Calculated properties

r2SCAN predicts that B6 Co1 Ta1 Zr1 (space group Pmma, no. 51) has a shear elastic modulus of 211 GPa and a Young modulus of 506 GPa.

r2SCAN gives Rb2PtO2 (space group Immm) (no spin) a shear elastic modulus of 17 GPa and a Young modulus of 46 GPa.

r2SCAN+rVV10 gives Ba1 Hf1 N2 (space group P4/nmm, no. 129) a shear elastic modulus of 45.4 GPa and a Young modulus of 120 GPa.

r2SCAN gives sulvanite-type Cu3TaSe4 a shear elastic modulus of 24 GPa and a Young modulus of 60 GPa.